formula  space group  case  theory  remark  result
GaN (gallium nitride)  -  Pb$_{Ga}$, 1×10²⁰ cm⁻³ of defects in the -1 charge state, neglecting phonon-carrier scattering  PBEsol (partly with r2SCAN force constants) + T-matrix and Boltzmann transport  the same calculation in r2SCAN missed its lab check on dopants that give free carriers; the defect's scattering is probably a little low  defect contribution to the mean phonon scattering rate at 1 THz 0.73 ns⁻¹; defect contribution to the mean phonon scattering rate at 1.5 THz 13 ns⁻¹; defect contribution to the mean phonon scattering rate at 2 THz 430 ns⁻¹; defect contribution to the mean phonon scattering rate at 3 THz 48 ns⁻¹; defect contribution to the mean phonon scattering rate at 4 THz 63 ns⁻¹; defect contribution to the mean phonon scattering rate at 6 THz 73 ns⁻¹
MgO (magnesium oxide)  -  Al$_{i}$, 1×10²⁰ cm⁻³ of defects in the +1 charge state, neglecting phonon-carrier scattering  HSE06 (partly with r2SCAN force constants) + T-matrix and Boltzmann transport  the same calculation in r2SCAN missed its lab check on dopants that give free carriers; the defect's scattering is probably a little low  defect contribution to the mean phonon scattering rate at 2 THz 14 ns⁻¹; defect contribution to the mean phonon scattering rate at 3 THz 140 ns⁻¹; defect contribution to the mean phonon scattering rate at 4 THz 370 ns⁻¹; defect contribution to the mean phonon scattering rate at 6 THz 310 ns⁻¹; defect contribution to the mean phonon scattering rate at 8 THz 310 ns⁻¹; defect contribution to the mean phonon scattering rate at 12 THz 320 ns⁻¹
ZnInGaO$_4$ (indium gallium zinc oxide)  R3m  Sb$_{Ga}$, ordered structure, neutral charge state, defect concentration 1×10²⁰ cm⁻³  r2SCAN + T-matrix and Boltzmann transport  this method missed its lab check; the real, disordered material conducts heat much less well; rough, as an atom is too loosely held to be harmonic  defect contribution to the mean phonon scattering rate at 0.5 THz 0.68 ns⁻¹; defect contribution to the mean phonon scattering rate at 1 THz 250 ns⁻¹; defect contribution to the mean phonon scattering rate at 1.5 THz 19 ns⁻¹
beta-silicon nitride  -  S$_{N}$, N position 2c on the triad axis, defect charge -1, n$_{defect}$ = 1 × 10²⁰ cm⁻³, carrier–phonon scattering omitted  PBEsol (partly with r2SCAN force constants) + T-matrix and Boltzmann transport  the same calculation in r2SCAN missed its lab check on dopants that give free carriers; the defect's scattering is probably a little low; this method makes the pure crystal's conductivity far too high  defect contribution to the mean phonon scattering rate at 2 THz 0.84 ns⁻¹; defect contribution to the mean phonon scattering rate at 3 THz 8.7 ns⁻¹; defect contribution to the mean phonon scattering rate at 4 THz 15 ns⁻¹; defect contribution to the mean phonon scattering rate at 6 THz 200 ns⁻¹; defect contribution to the mean phonon scattering rate at 8 THz 160 ns⁻¹; defect contribution to the mean phonon scattering rate at 12 THz 150 ns⁻¹
beta-Ga2O3  C2/m  V on Ga's site, octahedral Ga site, charge +2, no free-carrier scattering, 1e20 defects/cm³  PBEsol (partly with r2SCAN force constants) + T-matrix and Boltzmann transport  the same calculation in r2SCAN missed its lab check on dopants that give free carriers; the defect's scattering is probably a little low; the change in the bonds probably reaches beyond the atoms calculated  defect contribution to the mean phonon scattering rate at 1.5 THz 6.1 ns⁻¹; defect contribution to the mean phonon scattering rate at 2 THz 29 ns⁻¹; defect contribution to the mean phonon scattering rate at 3 THz 120 ns⁻¹; defect contribution to the mean phonon scattering rate at 4 THz 81 ns⁻¹; defect contribution to the mean phonon scattering rate at 6 THz 77 ns⁻¹
cubic boron phosphide  -  H$_{P}$, 1E20 defects/cm3 of charge +2, H relaxes away from the ideal site, phonon scattering by carriers not included  r2SCAN + T-matrix and Boltzmann transport  this method missed its lab check on dopants that give free carriers  defect contribution to the mean phonon scattering rate at 1.5 THz 0.38 ns⁻¹; defect contribution to the mean phonon scattering rate at 2 THz 1.2 ns⁻¹; defect contribution to the mean phonon scattering rate at 3 THz 6.3 ns⁻¹; defect contribution to the mean phonon scattering rate at 4 THz 21 ns⁻¹; defect contribution to the mean phonon scattering rate at 6 THz 140 ns⁻¹; defect contribution to the mean phonon scattering rate at 8 THz 200 ns⁻¹
zinc-blende GaP  F-43m  Ru on Ga's site, charge +1, no free-carrier scattering, 1e20 defects/cm³  PBEsol (partly with r2SCAN force constants) + T-matrix and Boltzmann transport  the same calculation in r2SCAN missed its lab check on dopants that give free carriers; the defect's scattering is probably a little low; from a small supercell, whose images affect the defect strongly  defect contribution to the mean phonon scattering rate at 0.5 THz 0.0042 ns⁻¹; defect contribution to the mean phonon scattering rate at 1 THz 0.056 ns⁻¹; defect contribution to the mean phonon scattering rate at 1.5 THz 0.35 ns⁻¹; defect contribution to the mean phonon scattering rate at 2 THz 3.0 ns⁻¹; defect contribution to the mean phonon scattering rate at 3 THz 22 ns⁻¹
C  Fd-3m  Ni on C's site, charge +2, no free-carrier scattering, 1e20 defects/cm³  PBEsol (partly with r2SCAN force constants) + T-matrix and Boltzmann transport  the same calculation in r2SCAN missed its lab check on dopants that give free carriers; from a small supercell, whose images affect the defect strongly  defect contribution to the mean phonon scattering rate at 4 THz 1.9 ns⁻¹; defect contribution to the mean phonon scattering rate at 6 THz 74 ns⁻¹; defect contribution to the mean phonon scattering rate at 8 THz 240 ns⁻¹; defect contribution to the mean phonon scattering rate at 12 THz 47 ns⁻¹; defect contribution to the mean phonon scattering rate at 16 THz 100 ns⁻¹; defect contribution to the mean phonon scattering rate at 24 THz 110 ns⁻¹
ZnTe (zinc telluride)  -  Sb$_{Te}$, 1×10²⁰ cm⁻³ of defects in the -1 charge state, neglecting phonon-carrier scattering  HSE06 (partly with r2SCAN force constants) + T-matrix and Boltzmann transport  the same calculation in r2SCAN missed its lab check on dopants that give free carriers; the defect's scattering is probably a little low; the change in the bonds probably reaches beyond the atoms calculated  defect contribution to the mean phonon scattering rate at 0.5 THz 0.0048 ns⁻¹; defect contribution to the mean phonon scattering rate at 1 THz 0.26 ns⁻¹; defect contribution to the mean phonon scattering rate at 1.5 THz 9.2 ns⁻¹; defect contribution to the mean phonon scattering rate at 2 THz 7.3 ns⁻¹
rutile tin dioxide  P4$_2$/mnm  As$_{O}$, charge state +3, off-site As (interstitial–vacancy-like), free-carrier scattering neglected, defect concentration 1×10²⁰ cm⁻³  HSE06 (partly with r2SCAN force constants) + T-matrix and Boltzmann transport  the same calculation in r2SCAN missed its lab check on dopants that give free carriers; the defect's scattering is probably a little low  defect contribution to the mean phonon scattering rate at 1.5 THz 16 ns⁻¹; defect contribution to the mean phonon scattering rate at 2 THz 170 ns⁻¹; defect contribution to the mean phonon scattering rate at 3 THz 200 ns⁻¹; defect contribution to the mean phonon scattering rate at 4 THz 160 ns⁻¹; defect contribution to the mean phonon scattering rate at 6 THz 180 ns⁻¹; defect contribution to the mean phonon scattering rate at 8 THz 180 ns⁻¹
bixbyite indium(III) oxide  Ia$\bar{3}$  Bi$_{In}$, In(C2) site, q = +2, without phonon-carrier scattering, n$_{def}$ = 1e20 cm⁻³  r2SCAN + T-matrix and Boltzmann transport  this method missed its lab check on dopants that give free carriers; the defect's scattering is probably a little low  defect contribution to the mean phonon scattering rate at 0.5 THz 0.019 ns⁻¹; defect contribution to the mean phonon scattering rate at 1 THz 0.30 ns⁻¹; defect contribution to the mean phonon scattering rate at 1.5 THz 1.7 ns⁻¹; defect contribution to the mean phonon scattering rate at 2 THz 6.6 ns⁻¹; defect contribution to the mean phonon scattering rate at 3 THz 39 ns⁻¹; defect contribution to the mean phonon scattering rate at 4 THz 45 ns⁻¹
InN (indium nitride)  -  La$_{In}$, charge state 0, 1×10²⁰ defects per cm³  HSE06 (partly with r2SCAN force constants) + T-matrix and Boltzmann transport  the same calculation in r2SCAN missed its lab check  defect contribution to the mean phonon scattering rate at 0.5 THz 0.040 ns⁻¹; defect contribution to the mean phonon scattering rate at 1 THz 0.71 ns⁻¹; defect contribution to the mean phonon scattering rate at 1.5 THz 5.1 ns⁻¹; defect contribution to the mean phonon scattering rate at 2 THz 41 ns⁻¹; defect contribution to the mean phonon scattering rate at 3 THz 38 ns⁻¹; defect contribution to the mean phonon scattering rate at 4 THz 16 ns⁻¹